Simulation summary

amorphous SiO2 of ordinary density, built by bond switching, one CO2 molecule, at one cell's lowest site, centred 2.85 Å from the nearest atom of the undisturbed glass, closest contact C to O 2.87 Å / r2SCAN+rVV10 (remark: not checked against measurements; the glass is a bond-switching model) / E(host + dissolved gas) − E(host) − E(free gas) -0.47 eV / ZPE term in the dissolution energy 0.02 eV
vacant O site in amorphous InGaZnO₄ (3 K/ps quench), mean over 4 sites with 1 In + 1 Ga + 1 Zn around the O site, Fermi level at the conduction band minimum, against ½O2 / HSE06 (remark: a learned potential made the glass; not checked against measurements; some of its traps are shallow in r2SCAN, and may ionise in a larger cell) / ΔE_f (charge 0) 3.44 eV